With r²SCAN, we obtain for Cs2SeCl4Br2 (space group I4/mmm) (+1.5% biaxial strain in the (001) plane) a length of lattice vector a of 7.683 Å, a cell parameter along the c axis of 10.14 Å, a ρ of 3.586 g/cm³, a mean distance to the closest neighbouring atom of 2.753 Å, a shortest Cl–neighbor distance in the first coordination shell of 2.430 Å and a longest Cl bond length in the first coordination shell of 2.430 Å.

Calculations on rhombohedral Ba3ZnO4 (space group No. 167) with r²SCAN yield a length of lattice vector a of 7.904 Å, a cell parameter along the c axis of 16.53 Å, a ρ of 6.030 g/cm³, a mean distance to the closest neighbouring atom of 2.316 Å and a mean interatomic distance between zinc and its 3 nearest neighbouring atoms of 1.878 Å.